ZrPd5Ga (space group P4/mmm), +2% uniaxial strain along [001] by PET-OMat-S (machine-learned potential) => E_strain 2.441 meV/atom, axial stress under uniaxial loading (tensile positive) 2.365 GPa
Ti2MoN3 (space group Immm), at 6 GPa by PBEsol => V/N 9 Å^3/atom
orthorhombic Mg2FeO4 (space group #65), spin spiral with a rotation angle of 120° by WC => average DOS within approximately ±0.4 eV of the Fermi level 0.465 states/eV per atom, highest spin magnetic moment among all atomic sites 1.799 Bohr magnetons
monoclinic C2H5Cl (space group #14), under an applied pressure of 1 GPa by HSE06+D3(BJ) => softest optical mode frequency at q = 0 (negative if unstable) 29.05 1/cm
orthorhombic GaVO4 (space group #63) by r2SCAN => computed direct band gap 3.565 eV
CS14 (space group R-3m), at 0.5 GPa by DD-RSH-CAM => computed direct band gap 4.617 eV
hexagonal Zr2TeSe (space group #187) by r2SCAN => average DOS within approximately ±0.2 eV of the Fermi level 0.357 states/eV per atom, Fermi velocity averaged over the Fermi surface 3.578 10⁵ m/s
hexagonal Hf6VSb2 (space group #189), strained +5.4% in shear between [1-100] and [0001] by r2SCAN => mean nearest-neighbor separation 2.786 angstrom, shortest V nearest-neighbour distance 2.584 angstrom, longest V bond length in the first coordination shell 2.669 angstrom
monoclinic K2Li2HfS4 (space group #12), strained +3.38% in shear between [010] and [001] by r2SCAN => computed energy band gap 1.9 eV
BiAs3Se6 (space group P21/m), -0.75% biaxial strain in the (001) plane by HSE06 => computed energy band gap 1.0 eV
AuGaO2 (space group P63/mmc) by PBEsol => V/N 12 Å^3/atom
triclinic C10H10AuN2S8 (space group #2) by r2SCAN (remark: doubtful: it includes the strain energy of another functional's geometry) => E_f 0.0 eV/atom